DFT results

With HSE06 ΔSCF, we obtain for an O atom (bonded to 3 Zr at 2.02 to 2.09 Å; 2.3 Å from the defect's centre; 5.2 Å into the amorphous Hf0.5Zr0.5O2 from the interface) at an O vacancy (charge 0; 5.6 Å into the amorphous Hf0.5Zr0.5O2 from the interface) in a stack of amorphous Hf$_{0.5}$Zr$_{0.5}$O$_2$ film on amorphous SiO$_2$ (remark: atoms' shifts narrowly missed their lab check; one small model of the interface; includes a wider rearrangement of the stack) an O 1s BE shift (reference: mean peak position inside the amorphous Hf$_{0.5}$Zr$_{0.5}$O$_2$, defect absent) of -0.06 eV. With r2SCAN ΔSCF on HSE06 geometries, we obtain for an O atom (bonded to 3 Zr at 2.11 to 2.23 Å; 4.4 Å from the defect's centre; 3.6 Å into the amorphous ZrO2 from the other interface) at an O vacancy (charge 0; 4.1 Å into the amorphous ZrO2 from the interface) in a stack of amorphous ZrO$_2$ film on amorphous Al$_2$O$_3$ (remark: atoms' shifts narrowly missed their lab check; one small model of the interface; includes a wider rearrangement of the stack) an O 1s CLS vs. the same atom with the defect absent of 0.10 eV. Calculations on an O atom (bonded to 3 Si at 1.76 to 1.78 Å; 5.0 Å from the defect's centre; 5.9 Å into the amorphous SiO2 from the interface) at an O vacancy (charge +2; 2.7 Å into the amorphous SiO2 from the interface) in a stack of a-SiO$_2$-coated MoS$_2$ monolayer with HSE06 ΔSCF on HSE06+D3(BJ) geometries (remark: atoms' shifts narrowly missed their lab check; one small model of the interface; atoms move off their sites; not converged with the cell's size) yield an O 1s CLS vs. the same atom with the defect absent of 3.45 eV. Calculations on an O atom (of a hydroxyl; neighbours Ga at 2.00 Å (which has 4 O), Zn at 2.01 Å (4 O), Ga at 2.19 Å (3 O); H at 1.008 Å; 1.01 Å from the defect) at interstitial H (charge -1; as a hydroxyl; nearest metals Ga at 2.5 Å, Zn at 2.5 Å, Ga at 2.5 Å, Ga at 2.7 Å and Ga at 2.8 Å) in amorphous gallium zinc oxide with an atomic Ga:Zn ratio of 2:1 with r2SCAN ΔSCF (remark: a learned potential made the glass; metals trap two of the electrons; without the cell's charged background, about 0.2 eV higher per unit of positive charge) yield a ΔE$_B$(O 1s) with respect to the pristine-film O average of 1.29 eV. With r2SCAN ΔSCF, we obtain for an O atom (neighbours Ga at 1.98 Å (which has 4 O), Zn at 2.11 Å (4 O), In at 2.12 Å (5 O), Ga at 2.22 Å (5 O); 2.39 Å from the defect) at an O vacancy (charge 0; the missing O was bonded to 3 In and 1 Ga; nearest metals In at 1.5 Å, Ga at 1.8 Å, In at 2.3 Å, In at 2.4 Å and Zn at 3.0 Å) in amorphous In-Ga-Zn-O (In:Ga:Zn = 3:1:2) (remark: not checked against measurements; a learned potential made the glass; it may ionize in a larger cell) a ΔE$_B$(O 1s) with respect to the pristine-film O average of 0.01 eV. With LAK ΔSCF on r2SCAN geometries, we obtain for an O atom (neighbours Ga at 1.78 Å (which has 4 O), Ga at 1.89 Å (4 O), Zn at 1.93 Å (4 O); 3.51 Å from the defect) at an O vacancy with one H 4.2 Å away (charge -1; as H on metal; the missing O was bonded to 2 In and 1 Zn; the metals nearest to the vacant site are In at 1.6 Å, In at 1.8 Å, Zn at 2.2 Å, Zn at 2.6 Å and In at 3.4 Å) in low-density a-InGaZnO$_4$ (ρ = 5.24 g/cm³) (remark: not checked against measurements; a learned potential made the glass; metals trap two of the electrons, and in HSE06 such forms are almost never as stable as charge +1; without the cell's charged background, about 0.2 eV higher per unit of positive charge) a ΔE$_B$(O 1s) with respect to the pristine-film O average of -0.09 eV. With r2SCAN ΔSCF, we obtain for a random atom in amorphous In-Ga-Zn-O (In:Ga:Zn = 1:2:1) (pristine structure) (remark: not checked against measurements; a learned potential made the glass) an average O 1s chemical shift from the mean oxygen binding energy in the defect-free film (64 sites) of 0.01 eV, a ΔBE(O 1s) relative to the O mean in the defect-free film (min of 64 sites) of -0.84 eV, an O 1s chemical shift with respect to the average O 1s binding energy in the defect-free film, highest of 64 sites of 0.93 eV, an O 1s ΔBE spread (1σ over 64 sites) of 0.43 eV, an average O 1s BE shift for the 6 sites with 2 Ga and 1 Zn nearest neighbors (vs. the O mean in the defect-free film) of 0.22 eV and an average O 1s chemical shift for oxygen bonded to 3 Ga (3 sites, relative to the mean oxygen binding energy in the defect-free film) of 0.53 eV. Calculations on an O atom (in C11H10Co2O5; bonded to C; O-C 1.14 Å) of the adsorbed product of the step CCTBA → CO* + C11H10Co2O5* (CCTBA dissociates at its Co-C bond) on Co(0001) (clean surface) (coverage = 1.19/nm2) with PBEsol ΔSCF on r2SCAN+rVV10 geometries (remark: not checked against measurements; the product may have lower forms; a charge-transfer final state, so the main line may lie higher) yield a ΔE$_B$(O 1s) + Φ(adsorbate-free surface), relative to gaseous Co2(CO)6(HC≡CtBu), O bonded to C of -1.80 eV.